{"compound": "fluorite-type lead fluoride", "system": "(111) slab, film thickness 3.5 Å", "method": "DFT-PBE", "mean NN distance [angstrom]": 2.580, "vertical distance between the film's topmost and bottommost nuclei [angstrom]": 1.638, "minimum interatomic distance [angstrom]": 2.580}
{"compound": "hexagonal pentatantalum trisilicide", "space_group": "P6_3/mcm", "system": "neutral Ta vacancy (8-fold site), 32-atom host supercell, Ta-rich regime", "method": "DFT-PBEsol", "defect formation energy [eV]": 1.97}